DFT results

| crystal | symmetry | case | measured | method | result |
|---|---|---|---|---|---|
| cubic aluminum trifluoride | - | - | AlF3 (R-3c): band gap = 11.0 eV (approximate value) | LDA | theoretical direct band gap 8.453 eV |
| ZrTiGe | Cmcm, #63 | biaxially strained by +2.4% in the (001) plane | - | PBEsol | theoretical band-gap energy 0.00 eV |